Computed values

Within MS1, SnTi2Zn in I4/mmm is found to have a calculated band gap of 0.00 eV.